RuIr (No. 123) by MACE-MPA-0 (machine-learned potential) -> atomic volume 14.2 A^3/atom
GeBiSb3S7 (No. 156), under 0.5 GPa by DFT-LDA -> atomic volume 22.2 A^3/atom